{"formula": "reaction PhMe* + O* → cyclo[C(CH2)CHCHCHCHCH]* + OH* on Mo(110)", "xc": "rev-vdW-DF2", "remark": "this method missed its lab check", "activation barrier from the separately adsorbed reactants [eV]": 1.17}
{"formula": "elementary step CH3N(CH)CH3* + O* → CH3N(C)CH3* + OH* on Ru(0001)", "xc": "RPBE//rev-vdW-DF2", "activation barrier from the separately adsorbed reactants [eV]": 1.22}